DFT results

Crystal  System  Functional  Remark  Average Born effective charge of Ba along the a axis [e]  Average Born effective charge of Ba along the b axis [e]  Mean Z*_cc(Ba) [e]  Average Born effective charge of Sr along the a axis [e]  Average Born effective charge of Sr along the b axis [e]  Mean Z*_cc(Sr) [e]
perovskite SrTiO3 with 1 Ba for Sr in 4 formula units  (001) film at +3% biaxial strain, space group Pmm2, pseudocubic axes a ≤ b  PBEsol on r²SCAN+rVV10 geometries  not checked against measurements; for one orientation of the dopants; its symmetry isn't settled  2.79  2.79  2.68  2.62  2.62  2.53